Crystal; Symmetry; Theory; Mixing energy relative to BeTe and BeS in the F-43m structure [meV per atom]
tetragonal ordered BeTe0.5S0.5; P-4m2; PBE; 101.2